At the ωB97X-D3(BJ) level, the prereaction complex for the ligand exchange WH2Cl3(g) + SiH4(g) → WH3Cl2(g) + SiH3Cl(g) (spin-1/2 state) shows a Si-Cl distance (bond that the reaction forms) of 3.19 Å and a Si-Cl Mayer bond order (bond that the reaction forms) of 0.06.
According to ωB97X-D3(BJ), the prereaction complex for the ligand exchange YCl3(g) + SiH(CH3)3(g) → YHCl2(g) + SiCl(CH3)3(g) (total electron spin 0) has a Si-Cl distance (bond that the reaction forms) of 3.82 Å and a Si-Cl Mayer bond order (bond that the reaction forms) of 0.00.
According to ωB97X-D3(BJ), the pre-reaction complex of the gas-phase insertion SiCl(CH3)3 + SiHCl → CH3Si(CH3)2SiHCl2 (total electron spin 0) has a Si-Cl distance (bond that the reaction breaks) of 2.13 Å, a Si-Cl Mayer bond order (bond that the reaction breaks) of 0.88, a Si-Si distance (bond that the reaction forms) of 3.79 Å, a Si-Si Mayer bond order (bond that the reaction forms) of 0.03, a Si-Cl distance (bond that the reaction forms) of 2.55 Å and a Si-Cl Mayer bond order (bond that the reaction forms) of 0.40.
At the ωB97X-D3(BJ) level, the gas-phase protolysis SiCl4 + HBr → SiBrCl3 + HCl shows a Si-Cl distance (reacting bond in the first reactant) of 2.02 Å, a Si-Cl Mayer bond order (reacting bond in the first reactant) of 1.25, a Hirshfeld charge on the Si in the first reactant of 0.34 e, a H-Br distance (reacting bond in the second reactant) of 1.42 Å and a H-Br Mayer bond order (reacting bond in the second reactant) of 0.99.
At the ωB97X-D3(BJ) level, the gas-phase conversion of NiCl2 to Ni(SiCl3)Cl via silylation by Si2Cl6 with release of SiCl4 shows a Si-Cl distance (new bond in the second product) of 2.02 Å, a Si-Cl Mayer bond order (new bond in the second product) of 1.25 and a Hirshfeld charge on the Si in the second product of 0.34 e.
According to ωB97X-D3(BJ), the transition state of the gas-phase silylation NiCl2 + Si2Cl6 → Ni(SiCl3)Cl + SiCl4 (singlet path) (remark: spin-contaminated) has a Si-Cl distance (forming bond) of 3.26 Å and a Si-Cl Mayer bond order (forming bond) of 0.05.